rev-vdW-DF2//r2SCAN+rVV10 predicts that the reaction H2(g) + Cl* → H* + HCl(g) (exchange with a surface group; the molecule's H atom bonds to the surface group's Cl atom, and the rest of the molecule stays on the surface) at a surface Ga atom on otherwise clean GaP(001)-2×4 with mixed dimers (H adsorbed on a neighboring P atom, simulation cell of 2.36 nm²) (remark: not checked against measurements) has an E(TS) − E(adsorbed reactants) of 1.16 eV, a barrier height measured from the separated reactants of 1.11 eV and a backward barrier from an intermediate of 0.27 eV.
r2SCAN+rVV10 gives the etch step *OH + *OH → *O + H2O(g) (H2O forming from OH and a neighbouring OH; once the site has reacted with 2 HCl) on bare rutile GeO2(110) (1.07 nm² cell) (remark: not checked against measurements; sensitive to the slab's thickness; the initial surface may have a lower form) an activation barrier of 2.26 eV and a ΔE‡_rev (adsorbed products → TS) of 0.81 eV.
ωB97M-V//r2SCAN+rVV10 predicts that the etch step (*Ge)3GeF + H2O(g) + H2O(g) → (*Ge)3Ge(OH) + HF(g) + H2O(g) (H2O replacing F, with a second H2O as the proton's relay) on Ge(111) capped by a monolayer of F, one on each topmost Ge (simulation cell with a 1.25 nm² cross-section parallel to the surface) (remark: r2SCAN+rVV10 missed its lab check on barriers) has a forward activation barrier starting from the adsorbed reactant of 0.16 eV, an ETS − E_separated reactants of -0.90 eV, a barrier for the reverse step, starting from the adsorbed products of 0.17 eV and an overall barrier including desorption (largest rise from any state to a later one) of 1.19 eV.
rev-vdW-DF2//r2SCAN+rVV10 gives the reaction O-SbCl2* + H → O-SbCl* + HCl (ligand's removal by a hydrogen atom; following O-H* + SbCl3 → O-SbCl2* + HCl; the grafted Sb is bonded to one O of the surface) on hydroxylated α-cristobalite SiO₂(101) with 4.9 single silanols per nm² (cell cross-section 1.63 nm² parallel to the surface) (remark: not checked against measurements) a surface reaction barrier from the adsorbed reactant, E_act of -0.03 eV, an ETS − E(separated reactants) of -0.13 eV, a ΔE‡_rev (adsorbed products) of 1.00 eV and an overall energy barrier including desorption (largest rise from any state to a later one) of 0.38 eV.
HSE06-D3(BJ)//r2SCAN+rVV10 gives the reaction GeH3SiH3(g) + H* → SiH3* + GeH4(g) (exchange with a surface group; the molecule's Si atom gives one of its own H atoms to the leaving group, and takes the surface's) at a surface Ge atom next to Si on Si(001)-(2×1):H (calculated in a cell of 2.36 square nanometers) (remark: not checked against measurements) an E(TS) − E(adsorbed reactants) of 2.03 eV, a barrier height measured from the separated reactants of 1.49 eV, a ΔE‡_rev (adsorbed products → TS) of 2.08 eV and an overall energy barrier including desorption (largest rise from any state to a subsequent one) of 2.03 eV.
HSE06-D3(BJ)//r2SCAN+rVV10 gives the ligand transfer F* + Al(C2H5)3 → C2H5* + AlF(C2H5)2, which hands C2H5 to a top La atom (originally bonded to 9 F) on (0001) facet of LaF₃ (simulation cell with a 1.33 nm² cross-section parallel to the surface) (remark: r2SCAN+rVV10 missed its lab check on barriers; a higher saddle may lie on the way; a lower path may exist) a forward activation barrier starting from the adsorbed reactant of 1.63 eV, an ETS − E_separated reactants of -0.15 eV, a barrier for the reverse step, starting from the adsorbed products of 0.44 eV and an overall barrier including desorption (largest rise from any state to a later one) of 2.59 eV.
HSE06-D3(BJ)//r2SCAN+rVV10 with a CCSD(T) cluster correction predicts that the reaction N-H* + SiHMe(OEt)2 → N-SiHMe(OEt)* + EtOH (first ligand exchange) on β-Si3N4(0001) with 6.0 NH2 and 6.0 NH per nm² (1.50 nm² cell) (remark: r2SCAN+rVV10 missed its lab check on barriers; a higher saddle may lie on the way) has an E(TS) − E(adsorbed reactants) of 1.42 eV, a barrier height measured from the separated reactants of 0.68 eV, a ΔE‡_rev (adsorbed products → TS) of 0.85 eV and an overall energy barrier including desorption (largest rise from any state to a subsequent one) of 1.42 eV.
HSE06-D3(BJ)//r2SCAN+rVV10 gives the reaction O-H* + AlMe2Cl → O-AlMe2* + HCl (first ligand exchange) on (0001) surface of α-Al₂O₃, hydroxylated with 15.3 bridging OH per nm² (calculated in a cell of 1.37 square nanometers) (remark: r2SCAN+rVV10 missed its lab check on barriers; a lower path may exist; the saddle may be that of another motion) an E(TS) − E(adsorbed reactants) of 1.33 eV, a barrier height measured from the separated reactants of -0.78 eV, a ΔE‡_rev (adsorbed products → TS) of 0.26 eV and an overall energy barrier including desorption (largest rise from any state to a subsequent one) of 1.67 eV.
r2SCAN+rVV10 predicts that the reaction Si-H* + Ge(NMe2)4 → Si-Ge(NMe2)3* + HNMe2 (ligand exchange on a hydrogen-ended surface) on 2×1-reconstructed Si(100) surface with each dimer atom capped by a single hydrogen atom (calculated in a cell of 1.18 square nanometers) (remark: not checked against measurements) has an E(TS) − E(adsorbed reactants) of 0.92 eV, a barrier height measured from the separated reactants of 0.25 eV, a ΔE‡_rev (adsorbed products → TS) of 1.33 eV and an overall energy barrier including desorption (largest rise from any state to a subsequent one) of 0.92 eV.
HSE06-D3(BJ)//r2SCAN+rVV10 predicts that the etch step CH3F(g) → CH3 (on 1 O) + F (on 1 Hf), with the surface's O-Hf formed, and Hf-O parted (CH3F breaking its C-F bond) on adsorbate-free amorphous HfO₂ (simulation cell with a 1.19 nm² cross-section parallel to the surface) (remark: not checked against measurements; one patch of a glass that a learned potential made) has a forward activation barrier starting from the adsorbed reactant of 1.25 eV, an ETS − E_separated reactants of 0.30 eV and a transition-state energy relative to the final state, ETS − EFS of 2.20 eV.
r2SCAN+rVV10 predicts that the reaction O-GaEt2* + H2O → O-GaEt(OH)* + C2H6 (co-reactant's ligand exchange; following O-H* + GaEt3 → O-GaEt2* + C2H6; the grafted Ga is bonded to one O and one OH of the surface) on hydroxylated rutile SnO₂(110) with terminal OH at 4.7 nm⁻² and bridging OH at 4.7 nm⁻² (cell cross-section 1.29 nm² parallel to the surface) (remark: this method missed its lab check on barriers; sensitive to the slab's thickness) has a surface reaction barrier from the adsorbed reactant, E_act of 1.24 eV, an ETS − E(separated reactants) of 0.48 eV and an activation energy of the reverse reaction starting from an intermediate of 2.04 eV.
RPBE//r2SCAN+rVV10 predicts that the ligand transfer Cl* + Sn(acac)2 → acac* + SnCl(acac), which hands acac to a top La atom (originally bonded to 8 Cl) on LaCl3(10-10) (1.96 nm² cell) (remark: r2SCAN+rVV10 missed its lab check on barriers) has an Ea from an intermediate of 0.50 eV, an ETS − E_separated reactants of 0.61 eV and a barrier for the reverse step, starting from the adsorbed products of 1.00 eV.
r2SCAN+rVV10 gives the ligand transfer Cl* + HI → I* + HCl, which hands I to a top Mg atom (originally bonded to 5 Cl) on (101̄4) facet of MgCl₂ (simulation cell with a 1.56 nm² cross-section parallel to the surface) (remark: this method missed its lab check on barriers; a lower path may exist; the saddle may be that of another motion) a forward activation barrier starting from the adsorbed reactant of 0.84 eV, an ETS − E_separated reactants of 0.51 eV and a barrier for the reverse step, starting from the adsorbed products of 0.24 eV.
rev-vdW-DF2//r2SCAN+rVV10 gives the reaction AsH2C(CH3)3(g) → AsHC(CH3)3* + H* (dissociative adsorption; AsHC(CH3)3 goes to the Al atom and H to the Sb atom) at two bonded surface atoms (bare Al and bare Sb) on bare AlSb(110) surface (cell cross-section 1.61 nm² parallel to the surface) (remark: r2SCAN+rVV10 missed its lab check on barriers) a surface reaction barrier from the adsorbed reactant, E_act of 1.18 eV, an ETS − E(separated reactants) of 0.21 eV and a reverse barrier height Eb,rev of 0.69 eV.
r2SCAN+rVV10 predicts that the reaction CH3* + H* → CH4(g) (recombinative desorption) at the two atoms of one dimer (Si-CH3 and Si-H) on otherwise H-covered 3C-SiC(001)-2×1 (1.52 nm² cell) (remark: this method missed its lab check on barriers; a higher saddle may lie on the way; other bonds change too) has a reaction barrier of 3.57 eV and a ΔE‡_rev (adsorbed products) of 0.92 eV.
RPBE//r2SCAN+rVV10 gives the reaction O-H* + O-Zn(OH)* → (O)2Zn* + H2O (condensation; following O-H* + ZnMe2 → O-ZnMe* + CH4 and then O-ZnMe* + H2O → O-Zn(OH)* + CH4; the grafted Zn is bonded to one O and one OH of the surface) on hydroxylated wz-ZnO(0001) with 5.6 bridging OH per nm² (cell cross-section 1.08 nm² parallel to the surface) (remark: not checked against measurements; may be largely strain; the polar slab has an unscreened field) a reaction barrier of 0.93 eV, a ΔE‡_rev (adsorbed products) of -0.03 eV and an overall energy barrier including desorption (largest rise from any state to a later one) of 1.54 eV.